Simulation summary

Crystal	Space group	Case	Method	Result
Sr2Zn2O2SeS	P3m1	at 300 K	r²SCAN	median mean free path Λ of thermal energy carriers 22 nm; median phonon group velocity (heat-carrying modes) 2.3 km/s; thermal-conductivity-weighted median phonon lifetime 8.9 ps
Sr$_{2}$YCu$_{2}$FeO$_{7}$	Ima2, orthorhombic	-	r²SCAN+U and HSE06	max. polar LO freq. 708 cm^-1